Computed values

| formula | system | theory | remark | spin moment change Δms of the FM slab on coating [μB per molecule] |
|---|---|---|---|---|
| pristine Co(0001) | ordered monolayer of the amine C6H7N (R-NH2 → RNH2*, R = phenyl), packing density 3.81 molecules/nm², 2 per supercell | r2SCAN+rVV10 on rev-vdW-DF2 geometries | not checked against measurements; uncertain by about 0.2 μB | -0.1 |